Simulation summary

tetragonal Bi1 In1 Pd2 Ti2 in I-42d, no. 122, (110) face, 8.8 Å film
functional: r2SCAN
surface energy σ: 1.50 J m-2

rhombohedral Hf5 N4 in R-3m, no. 166, (10-11) face, 5.5 Å film
functional: TM
remark: doubtful: it includes the strain energy of another functional's geometry
surface energy σ: 2.61 J m-2

Ba2ZnAl2 in Immm, (010) surface, 13.7 Å film
functional: HISS+SOC
remark: doubtful: it includes the strain energy of another functional's geometry
surface energy σ: 0.70 J m-2

trigonal Ag6 Ca2 Zn1 in P-3m1, no. 164, (0001) face, 12.1 Å film
functional: PBEsol
surface energy σ: 0.80 J m-2

Sc5ZrIn4 in P4/mmm, (110) surface, 7.0 Å film
functional: r2SCAN
surface energy σ: 1.14 J m-2

cubic Mn1 Ti1 V1 W1 in F-43m, no. 216, (110) face, 6.4 Å film
functional: MACE-MPA-0 (machine-learned potential)
surface energy σ: 2.39 J m-2

hexagonal Ca2 Pd6 Sb3 in P-62m, no. 189, (10-10) face, 13.2 Å film
functional: HSE06
remark: doubtful: it includes the strain energy of another functional's geometry
surface energy σ: 0.64 J m-2

tetragonal Fe1 Zr3 in P4/mmm, no. 123, (110) face, 4.5 Å film
functional: EAM (force field)
surface energy σ: 1.82 J m-2

Pb2RuBiO6 in P21/c, (001) surface, 4.2 Å film
functional: LDA
remark: not the ground state; doubtful: it includes the strain energy of another functional's geometry
surface energy σ: 1.05 J m-2

Zr3Ir2RhAl3 in P-62m, (10-10) surface, 6.1 Å film
functional: r²SCAN+SOC
remark: doubtful: it includes the strain energy of another functional's geometry
surface energy σ: 2.19 J m-2

trigonal As1 Cu1 Mg1 in P3m1, no. 156, (11-20) face, 8.2 Å film
functional: PBEsol
surface energy σ: 0.61 J m-2

orthorhombic Al1 Ni1 Rh1 Y2 in Imm2, no. 44, (100) face, 4.1 Å film
functional: r2SCAN
surface energy σ: 1.35 J m-2